DFT results

1. InGaZnO4:B (R3m) at a doping concentration of 7.7×10²⁰ cm⁻³ (6.25% of Zn replaced), crystal with Ga and Zn in separate layers, periodic array of neutral dopants, at the undoped r2SCAN lattice, site symmetry m, no spin-orbit coupling: TASK on r²SCAN geometries (remark: not checked against measurements; another form is close in energy, and other methods may prefer it) band velocity relative to the undoped band's (corrected for the array's band folding, at the Fermi surface) 0.99, spectral weight kept by the unfolded band (at the Fermi surface) 96 %, share of the band on B (at the Fermi surface) 0.2 %, share of the band on the replaced atom before doping (at the Fermi surface) 0.5 %
2. amorphous In-Ga-Zn oxide (In:Ga:Zn = 1:1:2), O atom (neighbours Ga at 1.94 Å (which has 4 O), In at 2.10 Å (5 O), In at 2.16 Å (6 O); 1.68 Å from the defect) at an O vacancy (charge +2; the missing O was bonded to 4 In; nearest metals In at 2.3 Å, In at 2.4 Å, In at 2.4 Å, Zn at 2.8 Å and In at 3.3 Å): r²SCAN with half a core hole (remark: such values missed their lab check; a learned potential made the glass; includes a lasting rearrangement of the glass) shift of the onset of the O K-edge absorption (relative to the same atom without the defect) -0.86 eV, shift of the centroid of the O K-edge absorption (relative to the same atom without the defect) -0.47 eV